Relaxed structures from a DFT study of interstitial Ni at the P core of the 90° Shockley partial in GaP (F-43m)

They can include metastable forms and reference structures, such as a clean host or a free molecule. Learned potentials proposed many of the starting structures, and made any amorphous part.

The defect in the dipole's cell (Ga288NiP288, charge +1, net moment 1 μB), relaxed in r2SCAN:
577
Lattice="18.8726 -18.9398 0.0166 21.1277 18.9398 -0.0294 0 0 15.4207" pbc="T T T"
Ga 17.299 -12.224 0.008
P 10.554 -9.872 0.017
P 17.274 -9.859 0.007
P 23.924 -9.832 0.003
Ga 19.506 -9.071 0.006
P 19.545 -6.707 0.007
P 26.165 -6.704 0.007
Ga 8.267 -5.886 0.013
Ga 15.1 -5.908 0.002
Ga 21.774 -5.915 0.005
Ga 28.379 -5.943 0.021
P 21.896 -3.551 0.004
P 28.451 -3.571 0.033
P 8.18 -3.522 0.011
P 15.226 -3.545 -0.001
Ga 3.662 -2.757 0.008
Ga 17.497 -2.761 0.003
Ga 24.126 -2.768 -0.001
P 17.826 -0.41 0.004
Ga 1.06 0.403 0.004
P 34.062 2.695 0.005
P 20.328 2.76 0
P 13.802 2.888 -0.005
Ga 16.001 3.606 0
Ga 22.567 3.567 -0.001
P 29.418 5.846 0.02
P 16.07 5.946 0.006
P 22.676 5.925 -0.001
Ga 18.276 6.72 -0.002
Ga 24.914 6.707 0.001
Ga 31.664 6.672 -0.003
P 11.668 9.055 -0.009
P 18.297 9.071 0.001
P 24.953 9.072 -0.003
Ga 13.879 9.81 0.025
Ga 20.505 9.867 -0.008
Ga 27.191 9.859 0.005
P 20.468 12.228 -0.014
P 27.167 12.23 -0.01
Ga 16.056 12.936 -0.008
Ga 22.682 13.021 -0.017
Ga 18.134 16.145 -0.024
P 3.315 -0.4 0.054
Ga 7.587 0.406 0.055
Ga 26.649 0.444 0.08
Ga 29.399 3.463 0.129
P 13.857 12.154 0.065
Ga 30.674 -2.893 0.214
Ga 13.395 0.589 0.22
P 31.263 -0.599 0.72
Ga 11.144 0.593 1.314
P 33.326 -0.611 1.637
P 11.77 -3.436 1.794
P 10.547 2.836 1.829
P 16.32 -16.172 1.927
Ga 18.538 -15.369 1.933
P 18.425 -13.012 1.933
P 25.039 -12.976 1.915
Ga 13.909 -12.257 1.938
Ga 20.643 -12.221 1.933
P 13.907 -9.87 1.932
P 20.612 -9.862 1.932
P 27.218 -9.853 1.917
Ga 16.154 -9.073 1.937
Ga 22.826 -9.067 1.933
Ga 29.439 -9.133 1.929
Ga 9.438 -9.038 1.948
P 29.433 -6.798 1.935
P 16.196 -6.699 1.941
P 22.857 -6.71 1.933
P 9.451 -6.64 1.936
Ga 18.444 -5.917 1.937
Ga 25.074 -5.937 1.933
Ga 11.71 -5.827 1.875
P 18.571 -3.551 1.942
P 25.163 -3.575 1.933
P 4.828 -3.532 1.943
Ga 33.76 -2.929 1.926
Ga 20.82 -2.751 1.932
Ga 14.119 -2.709 1.907
P 27.667 -0.471 1.937
P 21.115 -0.394 1.924
Ga 16.822 0.402 1.95
Ga 23.364 0.417 1.9
Ga 37.774 0.411 1.889
P 4.07 2.767 1.919
P 17.035 2.76 1.929
P 23.681 2.767 1.925
Ga 32.838 3.431 1.936
Ga 6.237 3.618 1.889
Ga 19.25 3.557 1.93
Ga 12.712 3.675 1.904
P 32.787 5.833 1.917
P 19.356 5.917 1.927
P 26.042 5.908 1.932
P 12.76 6 1.927
Ga 8.365 6.749 1.876
Ga 14.978 6.715 1.934
Ga 21.575 6.719 1.927
P 14.986 9.055 1.947
P 21.612 9.081 1.922
P 28.333 9.057 1.932
Ga 17.19 9.84 1.93
Ga 23.837 9.876 1.921
P 17.156 12.192 1.928
P 23.813 12.241 1.914
Ga 19.352 13 1.915
Ga 26.042 13.041 1.919
P 19.245 15.359 1.901
Ga 21.435 16.169 1.898
P 21.127 18.531 1.899
Ga 31.632 -6.06 2.034
Ga 27.376 -2.83 1.957
Ga 7.059 -2.694 1.976
P 14.614 -0.387 1.98
Ga 4.445 0.413 1.973
Ga 25.958 3.541 1.986
Ga 28.305 6.664 1.96
P 6.735 -0.336 2.096
P 30.491 2.65 2.08
P 31.598 -3.723 2.16
Ga 29.839 0.362 2.34
P 11.316 -0.357 3.544
P 36.612 -0.416 3.75
Ga 34.316 0.382 3.697
P 12.814 -6.637 3.835
Ga 10.747 -2.657 3.773
P 24.377 -0.407 3.844
Ga 1.082 0.408 3.838
Ga 26.588 0.372 3.813
P 34.056 2.731 3.834
P 13.74 2.77 3.819
P 7.282 2.89 3.837
Ga 36.302 3.551 3.821
Ga 9.476 3.669 3.775
P 9.464 6.004 3.798
P 24.972 9.097 3.847
Ga 20.495 9.855 3.85
P 20.462 12.216 3.842
P 27.22 12.287 3.841
Ga 22.673 13.012 3.839
P 22.56 15.372 3.828
Ga 18.134 16.167 3.818
P 19.648 -16.174 3.86
Ga 21.851 -15.372 3.864
P 15.067 -13.026 3.859
P 21.743 -13.017 3.861
Ga 17.301 -12.229 3.86
Ga 23.945 -12.224 3.856
P 10.558 -9.871 3.871
P 17.277 -9.865 3.86
P 23.908 -9.873 3.859
Ga 19.508 -9.076 3.86
Ga 26.116 -9.11 3.851
Ga 12.792 -9.032 3.853
P 26.119 -6.77 3.86
P 19.548 -6.713 3.861
Ga 28.34 -6.093 3.866
Ga 15.082 -5.879 3.867
Ga 21.773 -5.918 3.86
Ga 8.338 -5.784 3.869
P 28.334 -3.774 3.863
P 21.891 -3.556 3.859
P 34.852 -3.626 3.868
P 15.178 -3.507 3.876
P 8.358 -3.368 3.871
Ga 3.641 -2.767 3.86
Ga 24.115 -2.767 3.859
Ga 17.47 -2.745 3.868
P 3.312 -0.406 3.861
P 17.807 -0.394 3.915
Ga 13.529 0.398 3.896
Ga 20.061 0.407 3.878
P 27.075 2.706 3.898
P 20.335 2.762 3.856
Ga 15.95 3.547 3.852
Ga 22.574 3.566 3.854
P 16.044 5.903 3.859
P 22.687 5.93 3.851
P 29.422 5.855 3.915
Ga 18.255 6.693 3.854
Ga 24.925 6.726 3.854
Ga 31.675 6.673 3.854
Ga 11.67 6.751 3.851
P 18.287 9.049 3.853
P 11.664 9.083 3.856
Ga 13.887 9.799 3.881
Ga 27.216 9.897 3.852
P 13.875 12.134 3.917
Ga 16.055 12.956 3.859
Ga 29.403 3.467 3.995
Ga 30.451 -2.926 4.086
Ga 7.716 0.587 4.081
P 29.882 -0.616 4.624
Ga 9.964 0.589 5.182
P 27.823 -0.61 5.545
P 33.443 -0.469 5.668
Ga 37.736 0.401 5.692
P 10.518 2.834 5.686
Ga 12.721 3.589 5.749
Ga 8.369 6.74 5.742
P 19.244 15.369 5.748
P 21.127 18.541 5.727
P 16.304 -16.178 5.781
Ga 18.528 -15.378 5.787
P 18.418 -13.018 5.79
P 25.038 -12.977 5.796
Ga 13.946 -12.216 5.787
Ga 20.638 -12.229 5.79
P 20.606 -9.868 5.79
P 27.22 -9.858 5.78
P 13.926 -9.843 5.778
Ga 16.168 -9.062 5.786
Ga 22.82 -9.076 5.785
Ga 29.437 -9.12 5.805
Ga 9.439 -9.036 5.798
P 29.434 -6.784 5.814
P 16.208 -6.696 5.783
P 22.848 -6.72 5.789
P 9.451 -6.64 5.796
Ga 25.065 -5.96 5.789
Ga 18.453 -5.915 5.787
Ga 11.708 -5.826 5.781
P 4.808 -3.555 5.78
P 18.58 -3.554 5.786
P 25.139 -3.606 5.791
P 11.76 -3.432 5.78
Ga 27.351 -2.916 5.774
Ga 20.826 -2.753 5.789
Ga 33.742 -2.836 5.776
Ga 7.028 -2.711 5.781
Ga 14.083 -2.687 5.827
P 21.139 -0.399 5.796
Ga 4.308 0.411 5.811
Ga 16.682 0.405 5.84
Ga 23.369 0.42 5.786
P 4.064 2.772 5.78
P 17.015 2.756 5.785
P 23.67 2.772 5.784
Ga 19.242 3.549 5.781
Ga 32.923 3.539 5.8
Ga 6.241 3.618 5.788
Ga 25.934 3.56 5.784
P 12.748 5.94 5.766
P 19.351 5.911 5.781
P 26.036 5.924 5.783
P 32.842 5.906 5.777
Ga 14.962 6.692 5.787
Ga 21.572 6.711 5.778
Ga 28.29 6.702 5.813
P 14.982 9.036 5.802
P 21.609 9.074 5.776
P 28.327 9.082 5.788
Ga 17.187 9.825 5.779
Ga 23.834 9.868 5.773
P 17.161 12.176 5.774
P 23.805 12.231 5.765
Ga 19.351 13.005 5.766
Ga 26.034 13.023 5.764
Ga 21.437 16.177 5.752
Ga 31.642 -6.053 5.855
P 31.616 -3.712 5.926
P 6.507 -0.388 5.855
P 14.383 -0.332 5.945
P 30.689 2.697 5.921
Ga 31.304 0.399 6.191
P 9.793 -0.38 7.396
Ga 10.409 -2.681 7.622
P 24.547 -0.402 7.641
Ga 26.853 0.397 7.593
Ga 34.546 0.367 7.559
Ga 9.488 3.638 7.63
P 19.64 -16.175 7.718
Ga 21.844 -15.373 7.722
P 15.071 -13.015 7.718
P 21.747 -13.012 7.718
Ga 17.304 -12.221 7.72
Ga 23.943 -12.186 7.713
P 10.559 -9.861 7.728
P 17.277 -9.855 7.719
P 23.921 -9.837 7.714
Ga 12.802 -9.054 7.709
Ga 19.508 -9.069 7.718
Ga 26.137 -9.068 7.707
P 12.843 -6.675 7.69
P 19.548 -6.704 7.719
P 26.162 -6.714 7.717
Ga 28.381 -5.966 7.736
Ga 8.268 -5.884 7.724
Ga 15.103 -5.904 7.714
Ga 21.777 -5.912 7.718
P 34.85 -3.655 7.684
P 28.446 -3.601 7.734
P 8.181 -3.52 7.723
P 15.228 -3.542 7.712
P 21.903 -3.546 7.718
Ga 3.662 -2.756 7.718
Ga 17.499 -2.759 7.719
Ga 24.134 -2.75 7.714
P 17.828 -0.408 7.721
P 36.752 -0.424 7.65
Ga 1.06 0.403 7.715
Ga 20.065 0.405 7.712
P 27.103 2.744 7.676
P 34.081 2.709 7.709
P 7.329 2.782 7.696
P 20.326 2.76 7.71
P 13.799 2.889 7.706
Ga 15.998 3.607 7.711
Ga 22.564 3.567 7.706
Ga 36.305 3.562 7.694
P 16.067 5.947 7.717
P 22.676 5.927 7.708
P 29.427 5.868 7.733
P 9.459 5.975 7.665
Ga 11.67 6.718 7.694
Ga 18.274 6.721 7.709
Ga 24.914 6.715 7.708
Ga 31.675 6.686 7.705
P 11.666 9.055 7.707
P 18.295 9.072 7.71
P 24.952 9.08 7.704
Ga 13.881 9.8 7.73
Ga 20.504 9.869 7.702
Ga 27.19 9.865 7.716
P 20.468 12.229 7.696
P 27.167 12.235 7.7
Ga 16.056 12.937 7.696
Ga 22.681 13.024 7.693
P 22.573 15.384 7.682
Ga 18.136 16.147 7.678
P 3.314 -0.399 7.766
Ga 7.587 0.407 7.766
Ga 29.41 3.481 7.783
P 13.862 12.141 7.762
Ga 30.67 -2.911 7.907
Ga 13.394 0.59 7.931
P 31.29 -0.619 8.395
Ga 11.141 0.594 9.028
P 33.338 -0.615 9.332
P 11.77 -3.435 9.506
P 10.547 2.837 9.541
P 16.316 -16.173 9.645
Ga 18.536 -15.369 9.648
P 18.425 -13.011 9.646
P 25.039 -12.976 9.627
Ga 13.91 -12.256 9.646
Ga 20.643 -12.22 9.645
P 13.91 -9.869 9.643
P 20.614 -9.86 9.643
P 27.217 -9.852 9.632
Ga 16.155 -9.071 9.648
Ga 22.828 -9.063 9.644
Ga 29.436 -9.129 9.647
P 22.863 -6.705 9.644
P 9.451 -6.638 9.647
Ga 18.449 -5.914 9.649
Ga 25.08 -5.926 9.642
Ga 11.71 -5.826 9.587
P 25.182 -3.563 9.641
Ga 33.774 -2.934 9.624
Ga 14.118 -2.709 9.618
Ga 20.832 -2.746 9.646
P 21.159 -0.393 9.629
P 27.729 -0.45 9.565
Ga 23.433 0.409 9.59
Ga 37.766 0.41 9.593
P 4.07 2.767 9.631
P 17.031 2.762 9.638
P 23.685 2.765 9.62
Ga 32.83 3.432 9.632
Ga 25.957 3.541 9.617
Ga 6.237 3.619 9.601
Ga 19.247 3.56 9.637
Ga 12.712 3.676 9.616
P 32.79 5.835 9.624
P 19.354 5.919 9.636
P 26.043 5.911 9.625
P 12.76 6 9.639
Ga 8.364 6.75 9.589
Ga 14.978 6.716 9.645
Ga 21.573 6.721 9.634
P 21.611 9.083 9.632
P 28.332 9.065 9.643
Ga 17.189 9.841 9.639
Ga 23.835 9.88 9.63
P 17.155 12.193 9.634
P 23.812 12.244 9.624
Ga 19.35 13.001 9.625
Ga 26.042 13.042 9.63
P 19.242 15.36 9.609
Ga 21.433 16.169 9.608
P 21.122 18.531 9.607
Ga 9.439 -9.036 9.66
P 29.43 -6.794 9.659
P 16.2 -6.697 9.653
Ga 31.641 -6.087 9.73
P 4.828 -3.531 9.655
P 18.58 -3.548 9.655
Ga 27.4 -2.809 9.655
Ga 7.059 -2.694 9.687
P 14.611 -0.387 9.692
Ga 4.444 0.413 9.685
Ga 16.819 0.403 9.662
P 30.485 2.661 9.749
Ga 28.302 6.675 9.664
P 14.985 9.056 9.659
P 31.624 -3.76 9.829
P 6.735 -0.335 9.807
Ga 29.907 0.362 9.991
P 11.315 -0.357 11.257
Ga 34.312 0.371 11.412
P 12.814 -6.641 11.546
Ga 10.746 -2.658 11.484
P 36.611 -0.419 11.457
Ga 1.077 0.407 11.548
Ga 26.675 0.391 11.476
P 34.024 2.717 11.547
P 13.741 2.771 11.53
P 7.283 2.89 11.548
Ga 36.283 3.544 11.537
Ga 22.571 3.565 11.546
Ga 9.477 3.67 11.487
P 9.464 6.004 11.51
Ga 24.924 6.728 11.549
P 22.557 15.372 11.539
Ga 18.132 16.165 11.528
P 19.648 -16.173 11.573
Ga 21.851 -15.37 11.576
P 15.06 -13.032 11.57
P 21.745 -13.014 11.572
Ga 17.297 -12.232 11.572
Ga 23.947 -12.218 11.568
P 10.556 -9.878 11.581
P 17.277 -9.867 11.571
P 23.912 -9.866 11.57
Ga 19.509 -9.074 11.572
Ga 26.118 -9.096 11.564
Ga 12.79 -9.037 11.564
P 26.124 -6.754 11.572
P 19.555 -6.71 11.572
Ga 28.336 -6.051 11.586
Ga 15.081 -5.881 11.577
Ga 21.782 -5.91 11.572
Ga 8.338 -5.784 11.58
P 28.348 -3.722 11.585
P 34.852 -3.632 11.575
P 15.179 -3.508 11.586
P 21.914 -3.548 11.571
P 8.357 -3.368 11.582
Ga 3.638 -2.767 11.571
Ga 24.144 -2.752 11.572
Ga 17.472 -2.744 11.576
P 3.309 -0.406 11.571
P 17.815 -0.394 11.619
P 24.447 -0.398 11.55
Ga 13.528 0.399 11.608
Ga 20.075 0.404 11.573
P 27.041 2.738 11.564
P 20.333 2.761 11.559
Ga 15.95 3.549 11.563
P 16.043 5.907 11.571
P 22.687 5.929 11.555
P 29.415 5.85 11.616
Ga 18.255 6.695 11.564
Ga 31.667 6.663 11.559
Ga 11.67 6.752 11.564
P 11.664 9.085 11.571
P 18.285 9.052 11.563
P 24.971 9.098 11.552
Ga 13.888 9.801 11.595
Ga 20.494 9.856 11.56
Ga 27.215 9.897 11.563
P 13.873 12.134 11.631
P 20.46 12.217 11.553
P 27.22 12.287 11.553
Ga 16.054 12.953 11.567
Ga 22.672 13.012 11.55
Ga 30.512 -2.967 11.739
Ga 29.359 3.46 11.657
Ga 7.716 0.587 11.791
P 30.064 -0.672 12.156
Ga 9.964 0.589 12.895
P 28.09 -0.441 13.177
P 33.492 -0.489 13.405
Ga 37.731 0.398 13.405
P 10.52 2.834 13.397
P 21.123 18.54 13.438
P 16.297 -16.181 13.491
Ga 18.524 -15.378 13.497
P 18.419 -13.017 13.501
P 25.04 -12.974 13.506
Ga 13.925 -12.243 13.497
Ga 20.64 -12.223 13.501
P 13.914 -9.862 13.488
P 20.614 -9.86 13.5
P 27.222 -9.852 13.49
Ga 16.159 -9.072 13.496
Ga 22.83 -9.058 13.495
Ga 29.435 -9.107 13.515
Ga 9.437 -9.042 13.507
P 29.434 -6.768 13.524
P 16.204 -6.704 13.492
P 22.87 -6.696 13.5
P 9.45 -6.644 13.506
Ga 18.451 -5.919 13.496
Ga 25.092 -5.911 13.5
Ga 11.706 -5.829 13.491
P 4.807 -3.557 13.491
P 18.581 -3.556 13.493
P 25.209 -3.542 13.504
P 11.759 -3.434 13.49
Ga 33.755 -2.85 13.494
Ga 20.829 -2.754 13.492
Ga 27.431 -2.758 13.503
Ga 7.027 -2.712 13.492
Ga 14.082 -2.688 13.535
P 21.145 -0.4 13.494
Ga 4.307 0.411 13.52
Ga 16.684 0.405 13.544
Ga 23.375 0.425 13.464
P 4.066 2.773 13.489
P 17.018 2.756 13.495
P 23.651 2.775 13.484
Ga 19.246 3.548 13.488
Ga 32.869 3.485 13.523
Ga 6.243 3.62 13.499
Ga 12.723 3.588 13.461
Ga 25.9 3.575 13.462
P 12.75 5.939 13.476
P 19.353 5.911 13.49
P 26.026 5.934 13.484
P 32.81 5.865 13.488
Ga 8.37 6.744 13.453
Ga 14.962 6.695 13.5
Ga 21.575 6.709 13.485
Ga 28.285 6.69 13.517
P 14.981 9.041 13.518
P 21.61 9.072 13.485
P 28.327 9.074 13.498
Ga 17.187 9.827 13.491
Ga 23.836 9.863 13.483
P 17.159 12.178 13.487
P 23.805 12.227 13.476
Ga 19.349 13.005 13.478
Ga 26.033 13.022 13.475
P 19.24 15.369 13.462
Ga 21.433 16.176 13.464
Ga 31.644 -6.044 13.573
P 31.618 -3.706 13.643
P 6.506 -0.389 13.565
P 30.559 2.589 13.616
P 14.385 -0.333 13.653
Ga 31.321 0.331 13.865
Ni 28.42 1.399 14.305
P 9.791 -0.381 15.106
Ga 10.408 -2.682 15.331
Ga 34.555 0.359 15.295
Ga 9.489 3.638 15.34
P 19.641 -16.174 15.425
Ga 21.845 -15.371 15.43
P 15.064 -13.02 15.428
P 21.749 -13.01 15.427
Ga 23.944 -12.183 15.422
Ga 12.797 -9.062 15.419
Ga 26.139 -9.06 15.415
P 12.84 -6.681 15.399
P 34.847 -3.658 15.412
P 24.454 -0.409 15.376
P 36.76 -0.426 15.373
Ga 20.059 0.406 15.409
P 7.33 2.782 15.405
P 27.037 2.804 15.397
Ga 36.294 3.558 15.401
P 9.46 5.976 15.374
Ga 11.671 6.719 15.402
P 22.573 15.382 15.393
